Relaxed structures from a DFT study of Ti at the Σ11 (332)[1-10] symmetric tilt grain boundary in fcc Al

They can include metastable forms and reference structures, such as a clean host or a free molecule. Learned potentials proposed many of the starting structures, and made any amorphous part.

A bicrystal and its third vector (Al203Ti), relaxed in r2SCAN:
204
Lattice="8.4739 0 -0.0003 0 13.2488 -0.0057 -0.0012 -0.0127 29.862" pbc="T T T"
Al 0.732 9.897 0.601
Al 3.558 9.893 0.598
Al 6.38 9.893 0.598
Al 2.146 12.322 0.628
Al 4.969 12.323 0.63
Al 7.793 12.322 0.628
Al 0.732 1.393 1.313
Al 3.555 1.394 1.311
Al 6.383 1.394 1.311
Al 2.146 3.895 1.696
Al 4.969 3.896 1.701
Al 7.792 3.895 1.696
Al 0.732 6.346 1.871
Al 3.558 6.346 1.871
Al 6.381 6.346 1.871
Al 2.144 8.668 2.592
Al 4.969 8.666 2.589
Al 7.794 8.668 2.592
Al 0.732 11.169 2.987
Al 3.558 11.171 2.984
Al 6.38 11.171 2.984
Al 2.145 0.272 3.432
Al 4.969 0.274 3.429
Al 7.793 0.272 3.432
Al 0.732 2.704 3.843
Al 3.555 2.703 3.838
Al 6.382 2.703 3.838
Al 2.143 5.133 4.19
Al 4.969 5.131 4.195
Al 7.794 5.133 4.19
Al 0.732 7.488 4.68
Al 3.556 7.486 4.681
Al 6.382 7.486 4.681
Al 2.143 9.924 5.11
Al 4.969 9.928 5.11
Al 7.794 9.924 5.11
Al 0.732 12.327 5.584
Al 3.554 12.328 5.579
Al 6.383 12.329 5.579
Al 2.141 1.5 5.978
Al 4.969 1.496 5.974
Al 7.796 1.5 5.978
Al 0.731 3.908 6.399
Al 3.554 3.911 6.382
Al 6.383 3.911 6.382
Al 2.144 6.296 6.813
Al 4.968 6.299 6.816
Al 7.793 6.296 6.813
Al 0.731 8.719 7.234
Al 3.556 8.718 7.229
Al 6.381 8.719 7.229
Al 2.141 11.122 7.702
Al 4.968 11.118 7.7
Al 7.795 11.122 7.702
Al 0.731 0.296 8.122
Al 3.557 0.284 8.111
Al 6.38 0.284 8.111
Al 4.968 2.683 8.532
Al 2.142 2.682 8.571
Al 7.795 2.682 8.57
Al 0.731 5.097 8.978
Al 3.555 5.097 8.961
Al 6.381 5.097 8.961
Al 2.144 7.522 9.348
Al 7.792 7.522 9.348
Al 4.968 7.507 9.352
Al 0.731 9.943 9.829
Al 3.557 9.922 9.827
Al 6.38 9.921 9.827
Al 4.968 12.343 10.25
Al 2.143 12.369 10.259
Al 7.793 12.368 10.259
Al 3.568 1.456 10.718
Al 6.368 1.456 10.718
Al 0.731 1.477 10.781
Al 2.132 3.882 11.12
Al 4.968 3.869 11.1
Al 7.803 3.882 11.12
Al 3.553 6.305 11.507
Al 6.383 6.305 11.507
Al 0.731 6.35 11.496
Al 2.15 8.687 11.926
Al 4.968 8.653 11.949
Al 7.786 8.686 11.926
Al 0.731 11.18 12.358
Al 3.554 11.182 12.355
Al 6.381 11.182 12.355
Al 2.142 0.284 13.039
Al 4.968 0.27 13.049
Al 7.793 0.284 13.039
Al 3.534 2.679 13.227
Al 6.401 2.679 13.227
Ti 0.73 2.739 13.282
Al 2.131 5.167 13.602
Al 4.967 5.163 13.63
Al 7.804 5.167 13.602
Al 0.731 7.496 14.25
Al 3.557 7.48 14.289
Al 6.378 7.48 14.289
Al 2.145 9.911 14.33
Al 4.968 9.925 14.331
Al 7.791 9.911 14.33
Al 0.731 0.885 15.515
Al 4.967 3.248 15.526
Al 2.159 3.267 15.539
Al 7.775 3.266 15.539
Al 3.572 0.832 15.589
Al 6.363 0.832 15.589
Al 2.135 11.804 16.222
Al 7.8 11.804 16.222
Al 4.967 11.767 16.259
Al 0.73 9.275 16.615
Al 3.553 9.274 16.62
Al 6.382 9.274 16.62
Al 2.14 6.817 16.776
Al 4.967 6.831 16.784
Al 7.795 6.817 16.776
Al 0.73 4.501 17.541
Al 3.558 4.508 17.5
Al 6.376 4.508 17.5
Al 2.142 1.986 17.907
Al 4.968 1.993 17.935
Al 7.793 1.986 17.907
Al 0.73 12.883 18.371
Al 3.551 12.89 18.369
Al 6.384 12.89 18.369
Al 2.142 10.465 18.762
Al 4.967 10.468 18.765
Al 7.793 10.465 18.762
Al 0.73 8.039 19.11
Al 3.554 8.04 19.114
Al 6.38 8.04 19.114
Al 2.146 5.689 19.599
Al 4.967 5.689 19.607
Al 7.788 5.689 19.599
Al 0.73 3.244 20.031
Al 3.554 3.252 20.029
Al 6.381 3.252 20.029
Al 2.141 0.844 20.517
Al 4.967 0.842 20.513
Al 7.793 0.844 20.517
Al 0.73 11.671 20.905
Al 3.551 11.671 20.905
Al 6.384 11.671 20.905
Al 2.142 9.265 21.305
Al 4.967 9.264 21.309
Al 7.793 9.264 21.305
Al 0.73 6.875 21.737
Al 3.554 6.875 21.74
Al 6.38 6.875 21.74
Al 2.143 4.455 22.152
Al 4.967 4.453 22.16
Al 7.792 4.455 22.152
Al 0.73 2.054 22.632
Al 3.554 2.055 22.63
Al 6.38 2.055 22.63
Al 2.143 12.88 23.048
Al 4.967 12.884 23.048
Al 7.791 12.88 23.048
Al 0.73 10.487 23.479
Al 3.555 10.489 23.478
Al 6.379 10.489 23.478
Al 2.141 8.08 23.884
Al 4.967 8.077 23.882
Al 7.793 8.08 23.884
Al 0.73 5.664 24.277
Al 3.556 5.664 24.279
Al 6.379 5.664 24.279
Al 2.143 3.259 24.754
Al 4.967 3.261 24.751
Al 7.791 3.259 24.753
Al 0.73 0.818 25.183
Al 3.555 0.819 25.18
Al 6.38 0.819 25.18
Al 2.143 11.712 25.671
Al 4.967 11.712 25.666
Al 7.791 11.712 25.671
Al 0.73 9.285 26.023
Al 3.554 9.282 26.022
Al 6.38 9.282 26.022
Al 2.142 6.862 26.433
Al 4.967 6.86 26.433
Al 7.792 6.862 26.434
Al 0.73 4.51 26.874
Al 3.556 4.51 26.873
Al 6.379 4.51 26.873
Al 2.144 2.006 27.271
Al 4.967 2.005 27.269
Al 7.791 2.006 27.271
Al 0.73 12.927 27.984
Al 3.555 12.924 27.983
Al 6.38 12.925 27.983
Al 2.141 10.479 28.162
Al 4.967 10.477 28.159
Al 7.793 10.479 28.162
Al 0.73 7.986 28.559
Al 3.554 7.985 28.559
Al 6.38 7.985 28.559
Al 2.143 5.665 29.23
Al 4.967 5.663 29.222
Al 7.791 5.665 29.23
Al 0.73 3.235 29.264
Al 3.555 3.238 29.263
Al 6.379 3.238 29.263

A bicrystal and its third vector (Al67Ti), relaxed in r2SCAN:
68
Lattice="2.8246 0 0.0002 0 13.2488 0.0033 0.0024 0.0074 29.8034" pbc="T T T"
Al 0.715 9.91 0.602
Al 2.127 12.338 0.622
Al 0.715 1.405 1.314
Al 2.127 3.905 1.697
Al 0.715 6.358 1.874
Al 2.128 8.674 2.588
Al 0.716 11.188 2.981
Al 2.128 0.294 3.433
Al 0.715 2.727 3.837
Al 2.128 5.153 4.193
Al 0.716 7.511 4.681
Al 2.128 9.954 5.102
Al 0.716 12.356 5.57
Al 2.128 1.53 5.966
Al 0.716 3.936 6.391
Al 2.128 6.315 6.809
Al 0.716 8.747 7.221
Al 2.129 11.155 7.68
Al 0.716 0.322 8.087
Al 2.129 2.713 8.553
Al 0.716 5.138 8.962
Al 2.129 7.569 9.327
Al 0.716 9.989 9.815
Al 2.129 12.412 10.228
Al 0.716 1.514 10.744
Al 2.13 3.916 11.108
Al 0.717 6.38 11.469
Al 2.129 8.74 11.899
Al 0.717 11.245 12.346
Al 2.13 0.349 13.011
Ti 0.719 2.763 13.254
Al 2.131 5.199 13.555
Al 0.717 7.524 14.239
Al 2.129 9.956 14.308
Al 0.718 0.922 15.509
Al 2.132 3.312 15.528
Al 2.131 11.877 16.186
Al 0.717 9.343 16.583
Al 2.129 6.885 16.742
Al 0.719 4.582 17.487
Al 2.13 2.027 17.887
Al 0.718 12.931 18.346
Al 2.13 10.518 18.725
Al 0.718 8.094 19.082
Al 2.131 5.746 19.574
Al 0.718 3.303 19.986
Al 2.13 0.895 20.486
Al 0.718 11.721 20.86
Al 2.131 9.318 21.269
Al 0.718 6.926 21.707
Al 2.131 4.503 22.114
Al 0.718 2.103 22.591
Al 2.131 12.927 23.002
Al 0.719 10.533 23.433
Al 2.131 8.123 23.842
Al 0.718 5.709 24.238
Al 2.131 3.303 24.714
Al 0.718 0.86 25.134
Al 2.131 11.748 25.621
Al 0.719 9.321 25.969
Al 2.131 6.904 26.384
Al 0.719 4.554 26.823
Al 2.131 2.041 27.226
Al 0.719 12.957 27.929
Al 2.131 10.506 28.107
Al 0.719 8.026 28.513
Al 0.719 3.283 29.21
Al 2.131 5.708 29.182
